Computed values

compound & system & method & remark & length of the new Ti-O bond in the product [Å] \\
\hline
model Ru native oxide: disordered RuO2 overlayer on Ru(0001), 3.8 OH per nm² & reaction O-H* + Ti(NMe2)4 → O-Ti(NMe2)3* + HNMe2 (Ti(NMe2)4 = tetrakis(dimethylamido)titanium), 1.57 nm² surface unit cell & r2SCAN+rVV10 & its electronic state is in doubt; one patch of a glass that a learned potential made & 1.81 \\